Calculated properties

Compound  Symmetry  Functional  Mass that the first step gives off as H2 [%]
KSrAlH6  F-43m  r2SCAN  1.10
NaFeAlH6  F-43m  r2SCAN  2.70